Formula	Symmetry	Functional	Electron effective mass [m_e]
monoclinic C<sub>4</sub>H<sub>2</sub>O<sub>4</sub>N<sub>2</sub>	P2<sub>1</sub>/c, #14	r2SCAN+rVV10	2.10